Simulation summary

r2SCAN run on ScMgHf in P4/nmm finished: Sc-3d N(EF) per eV per Sc atom = 0.79, Hf-5d N(EF) per eV per Hf atom = 0.81
r2SCAN run on Li2RhGe2 in R-3m finished: Rh-4d N(EF) per eV per Rh atom = 0.32, Ge-4s N(EF) per eV per Ge atom = 0.036, Ge-4p N(EF) per eV per Ge atom = 0.37